Computed values

compound; symmetry; system; theory; bulk modulus B [GPa]
GeIn; No. 216; under an applied pressure of 4 GPa; MACE-MPA-0 (machine-learned potential); 53
Hg4SeTe3; P3m1; -; DFT (PBE); 35